Computed values

Crystal	System	Functional	Remark	Contribution of the assigned motion to the band [%]
α-cristobalite SiO2(101) surface with 4.9 single silanol groups per nm²	band of the torsion of OH bonded to Si (mixed with the C-O stretch of O bonded to Al and C; the lower in wavenumber of 2 such; one mode per cell) at the reacting site after the step O-SiMe3* + AlMe2(OiPr) → O-AlMe(OiPr)* + SiMe4 (earlier: SiMe3(NMe2) binds at O-H and loses NMe2 as HNMe2), 1.6 nm² cell	r2SCAN+rVV10	the product may have lower forms	45